First-principles data

According to PBEsol ΔSCF on HSE06 geometries, an O atom (bonded to 2 Si at 1.61 to 1.63 Å with an angle of 159°; 2.3 Å from the defect's centre; 0.1 Å into the Si0.75Ge0.25 from the Si0.75Ge0.25/SiO2 interface at the channel's lower face) at a Si dangling bond (backed by two Ge and one O) with added S (charge 0; spin moment 1 μB; 0.8 Å into the amorphous SiO2 from the Si0.75Ge0.25/SiO2 interface at the channel's lower face) in a stack of HfO2/SiO2 bilayer on (001)-oriented Si0.75Ge0.25 epitaxially strained to the Si lattice (remark: atoms' shifts narrowly missed their lab check; one small model of the interface; the alloy is an ordered stand-in; the mean of any spin-split line; includes this model's interface dipole) has an O 1s core-level shift relative to the mean binding energy inside the defect-free amorphous SiO2 on the channel's upper face of -1.69 eV.
According to r2SCAN ΔSCF, an O atom (neighbours Ga at 1.85 Å (which has 4 O), In at 2.19 Å (6 O), In at 2.43 Å (5 O), In at 2.50 Å (6 O); 2.85 Å from the defect) at interstitial H (charge -1; as H on metal; nearest metals In at 1.7 Å, In at 3.0 Å, Ga at 3.1 Å, Ga at 3.3 Å and Ga at 3.6 Å) in amorphous In-Ga-Zn oxide (In:Ga:Zn = 2:3:1) (remark: not checked against measurements; a learned potential made the glass; usually not the lowest form at this charge; without the cell's charged background, about 0.2 eV higher per unit of positive charge) has an O 1s core-level shift (CLS) from the mean O binding energy in the pristine film of -0.30 eV.
According to HSE06 ΔSCF on HSE06+D3(BJ) geometries, an O atom (bonded to 1 H at 0.97 Å and 2 Al at 1.78 to 2.04 Å; 0.0 Å from the defect's centre; 1.7 Å into the amorphous Al2O3 from the interface) at an O dangling bond (backed by one Al) (charge -1; 1.7 Å into the amorphous Al2O3 from the interface) in a stack of a-Al2O3 on monolayer WSe2 (remark: atoms' shifts narrowly missed their lab check; one small model of the interface; includes a wider rearrangement of the stack; a bond of the stack has broken; the defect has rebonded away from its first site) has an O 1s BE shift vs. the same atom without the defect of 0.37 eV.
According to PBEsol ΔSCF on r2SCAN geometries, Cl on O's site next to Cl on O's site in Cu2O (space group Pn-3m) (charge 0, atom: O with 4 Cu at 1.81 to 2.03 Å, 2.0 Å from the defect) (remark: such values missed their lab check; less sure, as charge may have moved towards the hole) has an O 1s core-electron binding energy shift (ΔCEBE) relative to the pristine lattice of -0.57 eV.
At the PBEsol ΔSCF on HSE06+D3(BJ) geometries level, an O atom (bonded to 2 Hf at 1.92 to 2.00 Å with an angle of 102°; 3.3 Å from the defect's centre; 1.4 Å into the amorphous HfO2 from the interface) at an O vacancy with added H (charge +1; 1.9 Å into the amorphous HfO2 from the interface) in a stack of amorphous HfO2 on monolayer WSe2 (remark: atoms' shifts narrowly missed their lab check; one small model of the interface) shows an EB − ⟨EB⟩ for O 1s (average taken inside the amorphous HfO2 without the defect) of -0.58 eV, an initial-state contribution to the O 1s core-level shift relative to the mean line position inside defect-free amorphous HfO2 of -0.50 eV and an O 1s binding energy shift arising from final-state effects, relative to the average line inside the amorphous HfO2 in the absence of the defect of -0.08 eV.
According to HSE06 ΔSCF on r2SCAN geometries, a hydroxyl's O at interstitial H (charge -1; with two electrons trapped on metals) in amorphous Ga-Zn oxide (Ga:Zn = 2:1) (remark: a learned potential made the glass; without the cell's charged background, about 0.2 eV higher per unit of positive charge; some sites may ionize in a larger cell; some sites aren't minima in HSE06; most sites include a lasting rearrangement of the glass) has an average O 1s chemical shift from the mean oxygen binding energy in the defect-free film (34 sites) of 0.92 eV, a shift in O 1s core-electron binding energy (ΔCEBE) from the O average of the film without defects, minimum of 34 sites of -0.20 eV, a maximum ΔEB(O 1s) over 34 sites, referenced to the mean for O in the defect-free film of 1.88 eV, an avg. ΔBE(O 1s) (9 sites bonded to 2 Ga, vs. mean O BE of the defect-free film) of 1.12 eV, an average O 1s BE shift for the 7 sites with 1 Ga and 1 Zn nearest neighbors (vs. the O mean in the defect-free film) of 0.75 eV and an average O 1s BE shift for the 10 sites with 1 Ga and 2 Zn nearest neighbors (vs. the O mean in the defect-free film) of 1.13 eV.
At the PBEsol ΔSCF on r2SCAN geometries level, the complex formed by a Si atom occupying an Al lattice site and a missing La atom in rhombohedral LaAlO3 (charge -2, atom: O with 2 Al at 1.85 to 1.86 Å and 3 La at 2.59 to 2.67 Å, 2.7 Å from the defect) (remark: such values missed their lab check) shows an O 1s core-electron binding energy shift (ΔCEBE) relative to the pristine lattice of -0.45 eV.
At the PBEsol ΔSCF on HSE06 geometries level, an O atom (bonded to 3 Zr at 2.02 to 2.12 Å; 2.7 Å from the defect's centre; 4.3 Å into the amorphous ZrO2 from the interface) at an O vacancy (charge +1; spin moment 1 μB; 5.6 Å into the amorphous ZrO2 from the interface) in a stack of ZrO2 on Al2O3 (both amorphous) (remark: atoms' shifts narrowly missed their lab check; one small model of the interface; the mean of any spin-split line; includes a wider rearrangement of the stack) shows an O 1s BE shift vs. the same atom without the defect of 0.12 eV.
At the HSE06 ΔSCF on r2SCAN geometries level, an O atom (neighbours In at 2.06 Å (which has 5 O), In at 2.17 Å (6 O), In at 2.20 Å (5 O), In at 2.27 Å (5 O); 2.39 Å from the defect) at an O vacancy holding one H (charge +1; as H on metal; the missing O was bonded to 4 In; nearest metals In at 1.9 Å, In at 2.1 Å, In at 2.4 Å, In at 2.6 Å and In at 3.3 Å) in amorphous ternary oxide containing indium and zinc in a mole ratio of 2 to 1 (remark: not checked against measurements; a learned potential made the glass; without the cell's charged background, about 0.2 eV higher per unit of positive charge) shows an O 1s core-level shift (CLS) from the mean O binding energy in the pristine film of 0.37 eV.
At the r2SCAN ΔSCF level, an O atom (neighbours Ga at 1.84 Å (which has 4 O), Zn at 1.88 Å (4 O), Zn at 1.94 Å (3 O); 2.67 Å from the defect) at an O vacancy holding one H (charge -1; as H on metal; the missing O was bonded to 2 In and 1 Ga; nearest metals Zn at 1.6 Å, Ga at 1.7 Å, In at 2.3 Å, In at 2.5 Å and In at 3.7 Å) in amorphous 1:2:1 indium-gallium-zinc oxide (remark: not checked against measurements; a learned potential made the glass; metals trap two of the electrons, and in HSE06 such forms are almost never as stable as charge +1; without the cell's charged background, about 0.2 eV higher per unit of positive charge) shows an O 1s core-level shift (CLS) from the mean O binding energy in the pristine film of -0.47 eV.
According to r2SCAN ΔSCF on HSE06 geometries, an O atom (bonded to 3 Si at 1.75 to 1.92 Å; 4.7 Å from the defect's centre; 0.7 Å into the amorphous Si4O5N2 from the interface) at an N vacancy (charge +1; 1.6 Å into the amorphous Si4O5N2 from the interface) in a stack of Si4O5N2 layer on the (001) surface of silicon (remark: atoms' shifts narrowly missed their lab check; one small model of the interface) has an O 1s BE shift vs. the same atom without the defect of 2.06 eV.
According to LAK ΔSCF on r2SCAN geometries, an O atom (of a hydroxyl; neighbours Ga at 1.93 Å (which has 6 O), In at 2.08 Å (5 O); H at 1.011 Å; 1.01 Å from the defect) at an O vacancy holding two H (charge +2; as one H on metal and a hydroxyl; the missing O was bonded to 2 In and 2 Ga; nearest metals Ga at 1.8 Å, Ga at 1.9 Å, In at 2.7 Å, In at 3.2 Å and Ga at 3.5 Å) in amorphous ternary oxide containing indium and gallium in a mole ratio of 2 to 1 (remark: a learned potential made the glass; includes a lasting rearrangement of the glass; without the cell's charged background, about 0.2 eV higher per unit of positive charge) has an O 1s core-level shift (CLS) from the mean O binding energy in the pristine film of 1.42 eV.